{"compound": "In2SSeTe", "system": "sheet", "method": "PBEsol", "remark": "doubtful", "work function [eV]": 4.8}
{"compound": "Mn2Zn5 (110)", "space_group": "C2/c, monoclinic", "system": "8.6 Å film", "method": "HSE06", "remark": "not the ground state", "work function [eV]": 4.2}
{"compound": "RhNiCuGa", "space_group": "F-43m", "system": "(110) surface, 8.2 Å film", "method": "optB88-vdW", "work function [eV]": 4.9}
{"compound": "TaFeTe2", "space_group": "P3m1, trigonal", "system": "two-dimensional structure, 3 layers", "method": "rVV10", "work function [eV]": 4.5}
{"compound": "Zr6C3O2 (110)", "space_group": "C2/m, monoclinic", "system": "14.1 Å film", "method": "PBEsol", "work function [eV]": 3.3}
{"compound": "VRh2Ga", "space_group": "I4/mmm", "system": "(100) surface, 3.9 Å film", "method": "SOGGA", "work function [eV]": 4.6}
{"compound": "HfPtPd2 (001)", "space_group": "Cmcm, orthorhombic", "system": "6.9 Å film", "method": "HSE06", "work function [eV]": 5.0}
{"compound": "Zr2AuB2 (110)", "space_group": "Cmmm, orthorhombic", "system": "6.1 Å film", "method": "optB88-vdW", "work function [eV]": 3.5}
{"compound": "Ti3Se2", "space_group": "I4/mmm, tetragonal", "system": "two-dimensional structure, 1 layer", "method": "rVV10", "work function [eV]": 4.4}
{"compound": "BaYPd2Ga2", "space_group": "P-3m1", "system": "(11-20) surface, 6.8 Å film", "method": "PBEsol", "work function [eV]": 3.3}
{"compound": "PdNb2Te6", "space_group": "C2/m, monoclinic", "system": "two-dimensional structure, 1 layer", "method": "HSE06+D3(BJ)", "work function [eV]": 4.9}
{"compound": "BaLaAu4 (100)", "space_group": "I-4m2, tetragonal", "system": "6.3 Å film", "method": "HISS", "work function [eV]": 3.3}
{"compound": "ordered Sn0.5Ge0.5Se", "system": "substitutional bismuth on the selenium site (BiSe) (next to 2 Ge and 1 Sn) in a sheet, 1 in 16", "method": "SG4", "remark": "doubtful", "work function [eV]": 4.0}
{"compound": "RuRhCoAl", "space_group": "P3m1", "system": "(11-20) surface, 8.2 Å film", "method": "HSE06", "work function [eV]": 4.2}
{"compound": "NbSn2", "space_group": "I4/mmm", "system": "(100) surface, 5.4 Å film", "method": "PBEsol", "work function [eV]": 4.5}
{"compound": "Ru2Rh2NiAl5", "system": "slab cut parallel to the (110) plane, about 8 Å thick", "method": "optB86b-vdW", "work function [eV]": 4.9}
{"compound": "Ti4CuGa5 (110)", "space_group": "P4/m, tetragonal", "system": "4.4 Å film", "method": "PBEsol", "work function [eV]": 3.8}
{"compound": "RhCoZnSn (110)", "space_group": "F-43m, cubic", "system": "8.6 Å film", "method": "MS-B86bl", "remark": "doubtful", "work function [eV]": 4.4}
{"compound": "MnFe2Ge", "space_group": "Fm-3m", "system": "(110) surface, 4.0 Å film", "method": "r²SCAN", "work function [eV]": 4.3}
{"compound": "Ba3CuIn (010)", "space_group": "C2/m, monoclinic", "system": "8.6 Å film", "method": "r²SCAN", "work function [eV]": 2.1}
{"compound": "O3-NaTiS2", "space_group": "R-3m", "system": "(11-20) surface, 10.4 Å film", "method": "HISS", "work function [eV]": 3.8}
{"compound": "La4ZnAl2 (10-11)", "space_group": "R-3m, rhombohedral", "system": "8.9 Å film", "method": "HISS", "work function [eV]": 3.0}
{"compound": "HfNb2VN4 (11-20)", "space_group": "P3m1, trigonal", "system": "5.9 Å film", "method": "r²SCAN", "work function [eV]": 3.8}
{"compound": "Mo2C (dimolybdenum carbide)", "space_group": "Pnnm, orthorhombic", "system": "(010) surface, 7.8 Å film", "method": "HSE06", "work function [eV]": 3.6, "expt.": "Mo2C (phase not stated): work function = 4.74 eV"}